Simulation summary

- dehydrated amorphous SiO2 surface exposing strained silicon atoms and bearing 1.4 free OH groups per square nanometer, surface O atom (bonded to Si, and to Ga of the adsorbate; 0.8 Å below the adsorbate-free surface's top heavy atom) beside reacted GaEt3 (split into C4H10Ga (on O) and C2H5 (on Si)), 0.69 nm⁻² coverage: HSE06 ΔSCF on r²SCAN+rVV10 geometries (remark: its lab check passed, but had no case like this; one small patch, and a learned potential made the glass; the surface is metastable, as it has a lower form; other products may be lower) O 1s XPS binding energy referred to the vacuum level of the surface before adsorption and calibrated to a single measured peak 536.41 eV, ΔEB(O 1s) relative to the substrate line -1.75 eV
- hydroxylated monoclinic HfO2(-111) surface (2.3 terminal OH/nm², 2.3 bridging OH/nm²), surface O atom (bonded to 3 Hf, and to Hf of the adsorbate; 1.3 Å below the adsorbate-free surface's top heavy atom) beside the adsorbed product of the step O-Hf(NMe2)3* → O-HfH(NMe2)2* + MeN=CH2 (earlier: Hf(NMe2)4 binds at O-H and loses NMe2 as HNMe2), 0.76 nm⁻² coverage: r²SCAN ΔSCF on r²SCAN+rVV10 geometries (remark: its lab check passed, but had no case like this; the product may have lower forms) O 1s XPS binding energy referred to the vacuum level of the surface before adsorption and calibrated to a single measured peak 535.20 eV, ΔEB(O 1s) relative to the substrate line 0.00 eV, ΔBE_initial(O 1s) vs. substrate peak -0.01 eV, final-state term of ΔEB(O 1s) relative to the substrate peak 0.01 eV
- amorphous Al2O3 surface at a coverage of 7.2 OH per nm², surface O atom (bonded to H and 2 Al; donating an H bond to O; 2.4 Å below the adsorbate-free surface's top heavy atom) beside adsorbed atomic O, 0.90 nm⁻² coverage: PBEsol ΔSCF on r²SCAN+rVV10 geometries (remark: one small patch, and a learned potential made the glass; the surface is metastable, as it has a lower form; at best metastable, as a reacted form is lower; a bond of the surface opens) O 1s XPS binding energy referred to the vacuum level of the surface before adsorption and calibrated to a single measured peak 537.60 eV, ΔEB(O 1s) relative to the substrate line 1.56 eV